{"compound": "Ag₅Mg₆Sn", "space_group": "C2/m", "system": "V_Ag× (site 3 of 3), 24-atom supercell, referenced to the pure elements", "method": "r²SCAN+rVV10", "remark": "doubtful: it includes the strain energy of another functional's geometry", "formation energy [eV]": 0.61}
{"compound": "La2Mn3RhP4", "space_group": "P-4m2", "system": "neutral P vacancy (next to 4 Mn), 30-atom cell", "method": "GGA-PBEsol", "remark": "doubtful", "density of states within about 0.4 eV of the Fermi level [states/eV per atom]": 0.722, "spin polarisation near the Fermi level [%]": -6.35, "net spin moment of the cell [μB]": 5.443, "largest spin moment on one atom [μB]": 1.762}
{"compound": "NbGe2", "space_group": "P6422", "method": "GGA-PBEsol", "lowest optical phonon at the zone centre (negative if imaginary) [cm⁻¹]": 97.54}
{"compound": "Ag₇Au₄MgPt₄", "space_group": "R3m", "method": "BEEF-vdW", "remark": "doubtful", "density of states within about 0.4 eV of the Fermi level [states/eV per atom]": 0.398}
{"compound": "GdLa₂O₃", "space_group": "P3̄m1", "method": "SevenNet-l3i5 (machine-learned potential)", "shear modulus (Hill average) [GPa]": 55.98, "Young's modulus (Hill average) [GPa]": 148.4, "elastic constant C11 [GPa]": 216.9, "elastic constant C12 [GPa]": 103.7, "elastic constant C13 [GPa]": 107.3, "elastic constant C33 [GPa]": 203.6}
{"compound": "InIrRhZr", "space_group": "I4̄m2", "system": "V_Ir×, 32-atom supercell, referenced to the pure elements", "method": "r²SCAN", "formation energy [eV]": 1.84}
{"compound": "LaSe2", "space_group": "Immm", "method": "GGA-PBEsol", "volume [Å³ per atom]": 28.3}
{"compound": "HfSnS2", "space_group": "R-3m", "system": "neutral Sn vacancy, 36-atom cell, from the pure elements", "method": "r²SCAN", "remark": "doubtful: it includes the strain energy of another functional's geometry", "formation energy [eV]": -0.17}
{"compound": "Cu3NiSe4", "space_group": "P-43m", "method": "r²SCAN", "density of states within about 0.4 eV of the Fermi level [states/eV per atom]": 0.809, "shear modulus (Hill average) [GPa]": 12.43, "Young's modulus (Hill average) [GPa]": 32.38, "elastic constant C11 [GPa]": 42.62, "elastic constant C12 [GPa]": 19.76, "elastic constant C44 [GPa]": 13.14}
{"compound": "FePt5", "space_group": "P-62m", "method": "r²SCAN", "density of states within about 0.4 eV of the Fermi level [states/eV per atom]": 0.858, "spin polarisation near the Fermi level [%]": -20.55, "largest spin moment on one atom [μB]": 3.558}
{"compound": "AlFe₂Ga", "space_group": "Fm3̄m", "system": "Al_Ga×, 32-atom supercell, referenced to the pure elements", "method": "SCAN+rVV10", "remark": "doubtful: it includes the strain energy of another functional's geometry", "formation energy [eV]": -1.65}
{"compound": "AgBr₆Cs₂Cu", "space_group": "I4/mmm", "method": "r²SCAN", "volume [Å³ per atom]": 32.1}
{"compound": "Ag₅Se₄", "space_group": "I4/m", "system": "Sb_Ag (6-fold site), 1 of 15 replaced", "method": "r²SCAN", "substitution energy [eV]": -0.64}
{"compound": "GeMnSc(001) slab", "space_group": "I4/mmm", "system": "6.7 Å slab", "method": "DFT-LDA", "magnetic moment [μB per atom]": 0.44}
{"compound": "CoAl5", "space_group": "P-3m1", "method": "MACE-MPA-0 (machine-learned potential)", "formation energy [eV per atom]": -0.12}
{"compound": "naquite (FeSi)", "method": "PBEsol+DMFT", "largest lasting moment of a d shell in the paramagnet [μB]": 0.270, "largest instantaneous moment of a d shell [μB]": 1.603}
{"compound": "CrPtRh₂", "space_group": "P4/mmm", "system": "Pd_Rh, 1 of 16 replaced", "method": "r²SCAN", "lattice constant a [Å]": 3.822, "lattice constant c [Å]": 3.825, "mean distance from the doped site to its 12 nearest neighbours [Å]": 2.723, "change in volume per atom [%]": 0.380}
{"compound": "AtIN₂Zr₂", "space_group": "C2/c", "method": "r²SCAN+rVV10", "remark": "doubtful: it includes the strain energy of another functional's geometry", "energy of mixing from ZrNAt and ZrNI in the Pmmn structure [meV/atom]": -0.401}
{"compound": "BCa₃Ir₂", "space_group": "C2/c", "system": "V_B×, 24-atom supercell, referenced to the pure elements", "method": "r²SCAN+SOC", "remark": "doubtful: it includes the strain energy of another functional's geometry", "formation energy [eV]": 1.63}
{"compound": "BiInSb₂Te₆", "space_group": "Pm", "system": "2D form, 1-layer slab", "method": "DFT-LDA", "remark": "doubtful", "electron affinity [eV]": 4.82}
{"compound": "BaMg₂P₂", "space_group": "I4/mmm", "system": "Te_P, 1 of 18 replaced", "method": "r²SCAN", "lattice constant a [Å]": 4.256, "lattice constant c [Å]": 13.50, "mean distance from the doped site to its 4 nearest neighbours [Å]": 2.855, "change in volume per atom [%]": 1.342}
{"compound": "Co₂NiPd(100) slab", "space_group": "I4̄m2", "system": "7.3 Å slab", "method": "HSE", "remark": "doubtful: the cells may be in different spin or electronic states, so their differences needn't come from the stated change", "magnetic moment [μB per atom]": 1.32}
{"compound": "VMo3N4", "space_group": "P-6m2", "method": "r²SCAN", "volume [Å³ per atom]": 9.7}
{"compound": "delafossite CuO₂Y", "space_group": "R3̄m", "system": "Si_O, doped with 3.12% silicon", "method": "r²SCAN+rVV10", "net spin moment of the cell [μB]": 2, "largest spin moment on one atom [μB]": 0.339}
{"compound": "GeMoZr(001) slab", "space_group": "Pnma", "system": "4.1 Å slab", "method": "HSE", "calculated band gap [eV]": 0.00}
{"compound": "GeSe2", "space_group": "I-42d", "system": "Bi substituting for Ge, 1 in 16", "method": "GGA-PBEsol", "substitution energy [eV]": 1.21}
{"compound": "LaAlS3", "space_group": "R-3c", "method": "DFT-LDA", "volume [Å³ per atom]": 19.5}
{"compound": "N₆NbTa₄V", "space_group": "P6̄", "system": "neutral vanadium antisite on the Ta site (site 1 of 3), 36-atom supercell, referenced to the pure elements", "method": "r²SCAN+SOC", "remark": "doubtful: it includes the strain energy of another functional's geometry", "formation energy [eV]": 0.35}
{"compound": "Ba₂MgSr(110) slab", "space_group": "P4/mmm", "system": "12.2 Å slab", "method": "HSE", "work function [eV]": 2.53}
{"compound": "Mg2SiO4", "space_group": "P-3m1", "system": "Sn substituting for Si, 1 in 6", "method": "DD-r²SCANH", "calculated widest gap near the Fermi level [eV]": 7.850, "calculated gap between filled and empty levels [eV]": 7.850, "experimental value": "undoped Mg2SiO4 (forsterite, Pnma): band gap = 8.8 eV (298 K, approximate value)"}
{"compound": "Al₅Ca₂SnSr₃", "space_group": "P6̄m2", "method": "r²SCAN", "lattice constant a [Å]": 5.743, "lattice constant c [Å]": 10.65}
{"compound": "Cd₃O₇Zn₄", "space_group": "Cm", "method": "HSE", "calculated widest gap near the Fermi level [eV]": 1.608, "calculated gap between filled and empty levels [eV]": 1.608}